Simulation summary

| compound | case | theory | remark | result |
|---|---|---|---|---|
| α-cristobalite SiO₂(101) with 4.9 Q³ silanols/nm² | O atom (in CH3O3Zn; bonded to O and Zn; accepting an H bond from O) of the adsorbed product of the step O-ZnMe* + O3 → O-Zn(OOOMe)* (earlier: ZnMe2 binds at O-H and loses Me as CH4), 0.61 nm⁻² coverage | r²SCAN on r²SCAN+rVV10 geometries | the product may have lower forms; less sure, as electrons probably drifted into a level that the hole pulls down | net Bader charge of the core-ionized oxygen atom, core-hole charge included -0.30 e; increase in the adsorbate's Bader electron population with the core hole (an overestimate of the charge transfer) 0.18 |
| cleavage of the Si–O bond in SiF₃-OH by aqueous H₃PO₄ | explicit solvation by 3 further H2O, 1 mol dm⁻³ etchant, by an associative mechanism | ωB97M-V/SMD//B3LYP-D4 | this method missed its lab check | Gibbs energy change ΔG for forming the prereaction complex from the separated reactants at 25 °C 15.0 kJ/mol; ΔG of the first intermediate (adduct) vs. separated reactants at 25 °C 12.6 kJ/mol; G_rel of the 2nd TS (H transfer, 25 °C, reference: reactants at infinite separation) 27.3 kJ/mol; G(INT2, adduct) − G(separated reactants) at 25 °C 21.2 kJ/mol; ΔGPC relative to isolated reactants (T = 25 °C) 41.7 kJ/mol |
| CdTe (F-43m) with Cu on 3.12% of the Cd sites (4.5×10²⁰ cm⁻³) | periodic array of neutral dopants, at the undoped r2SCAN+rVV10 lattice, no spin-orbit coupling | r2SCAN | not checked against measurements | depth of the Fermi level below the VBM (pristine host, same hole density, compensating jellium) 0.126 eV |
| amorphous Al₂O₃ bearing OH, reconstructed and then loaded with 0.9 HF per square nanometre | recoil ejection of F from the surface, outward normal impulse on the fluorine atom, bound to 1 surface aluminum atom and recessed 0.72 Å from the highest atom, recoil energy 8.697 eV, one trajectory in a 1.11 nm² cell at 0 K | r²SCAN molecular dynamics | a learned potential made the glass | rise in potential energy 5.89 fs into the simulation 1.32 eV; rise in potential energy 12.51 fs into the simulation 2.97 eV; rise in potential energy 18.81 fs into the simulation 4.06 eV; rise in potential energy 27.42 fs into the simulation 5.13 eV; rise in potential energy 37.92 fs into the simulation 5.90 eV; rise in potential energy 48.42 fs into the simulation 6.28 eV |